DD-PBE0 on HSE06 geometries run on HfZrO4 (Pc), Fe on Hf's site, polar orthorhombic phase, Hf and Zr in alternate (001) planes, charge +2, spin 2, about C1 symmetry, nucleus: Zr with 7 O at 2.01 to 2.35 Å, 3.28 Å from the atom with the most spin (remark: hardly checked against measurements for such a metal; a lower, rearranged state exists; the ground state is unsure; the isotropic part lacks core polarization) finished: Zr-91 spin-dipolar hyperfine constant A_dip (A∥ = A_iso + 2A_dip) = -0.62 MHz
DD-PBE0 on HSE06 geometries run on monoclinic ZrO2 (P21/c), F on O's site next to interstitial H, charge +1, spin 1/2, on the O site with 3 Zr at a mean 2.09 Å, about C1 symmetry, nucleus: Zr with 6 O at 2.11 to 2.21 Å and 1 F at 2.23 Å, with the most spin (remark: hardly checked against measurements for such a metal; this charge is never the stable one; the orbital term is left out, and may be large; the isotropic part lacks core polarization) finished: Zr-91 spin-dipolar hyperfine constant A_dip (A∥ = A_iso + 2A_dip) = -13.4 MHz
PBEsol on HSE06 geometries run on alpha-quartz SiO2 (P3221), Zr on Si's site next to interstitial H, charge 0, spin 1/2, about C1 symmetry, nucleus: Zr with 4 O at 1.93 to 2.19 Å, part of the defect and with the most spin (remark: hardly checked against measurements for such a metal; this charge is never the stable one; the orbital term is left out, and may be large; the isotropic part lacks core polarization) finished: Zr-91 spin-dipolar hyperfine constant A_dip (A∥ = A_iso + 2A_dip) = -13.7 MHz
PBEsol on HSE06 geometries run on zircon-type ZrSiO4, Si-site vacancy (VSi), charge -3, spin 1/2, about Cs symmetry, nucleus: Zr with 8 O at 1.91 to 2.37 Å, 4.52 Å from the atom with the most spin (remark: this charge is never the stable one; the isotropic part lacks core polarization) finished: Zr-91 spin-dipolar hyperfine constant A_dip (A∥ = A_iso + 2A_dip) = -1.23 MHz